First-principles data

Q: What does RPBE on rescaled r²SCAN geometries give for a free-standing [100] nanowire (d = 1.49 nm) of Al3Hf [I4/mmm] (D0₂₂ structure, 40 atoms per repeat, Al30Hf10) (remark: this method missed its lab check on elements' work functions; partly reconstructed from the ideal cut)?
A: The work function is 3.78 eV.

Task: estimate the r2SCAN result for an O atom (bonded to 3 Ga; 3.29 Å from the defect) at an O vacancy (charge +2; the missing O was bonded to 3 Ga; nearest metals Ga at 1.6 Å, Ga at 2.1 Å, Ga at 2.2 Å, Ga at 3.1 Å and Ga at 3.3 Å) in amorphous Ga2O3 (remark: not checked against measurements; a learned potential made the glass; includes a lasting rearrangement of the glass; without the cell's charged background, about 0.2 eV higher per unit of positive charge; with the core hole its sign may differ).
Answer: initial-state O 1s binding-energy shift (relative to its element's mean in the defect-free film) 0.29 eV and initial-state O 1s binding-energy shift (relative to the same atom without the defect) -0.27 eV